## orthorhombic GeS in Pnma
r²SCAN+rVV10 results
electron effective mass m*: 0.34 mₑ

## Ag4SiO4 (silver orthosilicate) in P42/n, tetragonal
r2SCAN results
electron effective mass m*: 0.84 mₑ